First-principles data

[RPBE ΔSCF on r²SCAN+rVV10 geometries] clean Co(0001), surface Co atom (bonded to 9 Co, and to Cl of the adsorbate; 0.1 Å above the adsorbate-free surface's top heavy atom; one of 6 alike) beside intact adsorbed MoCl5, coverage 1.19 per nm² (remark: its lab check passed, but had no case like this; its calibration, in a metal, may not carry over; at best metastable, as a reacted form is lower; about the mean of a spin-split line): Co 2p3/2 binding energy (referenced to the Fermi level, calibrated to one measured line) = 778.05 eV
[RPBE ΔSCF on r²SCAN+rVV10 geometries] bare CoSi2(111) slab whose topmost trilayer is Si–Co–Si, surface Co atom (bonded to 6 Si, and to C of the adsorbate; 0.5 Å below the adsorbate-free surface's top heavy atom) beside reacted CF2 (split into CF (on Co and Si) and F (on Si)), coverage 0.91 per nm² (remark: its lab check passed, but had no case like this; its calibration, in a metal, may not carry over; other products may be lower): Co 2p3/2 binding energy (referenced to the Fermi level, calibrated to one measured line) = 778.32 eV